Computed values

r²SCAN predicts that Sr4SnO5 (P-1) has a density of 5.13 g/cm³, an energy above competing phases of 109 meV/atom and a cohesive energy of 5.07 eV/atom.